HSE gives Zr-site Ga neighboring O-site C in baddeleyite (zirconia) (charge +2, spin 1/2, on the O site with 3 Zr at a mean 2.09 Å, about C1 symmetry, nucleus: Zr with 7 O at 2.05 to 2.30 Å, 3.47 Å from the atom with the most spin) (remark: the isotropic part is numerically unsure by about 3 MHz; the isotropic part lacks core polarization) a smallest-magnitude principal value of the ⁹¹Zr hyperfine tensor of -11.1 MHz, an intermediate-magnitude principal value of the ⁹¹Zr hyperfine tensor of -12.1 MHz and a zirconium-91 principal hyperfine coupling (largest in magnitude) of -16.1 MHz.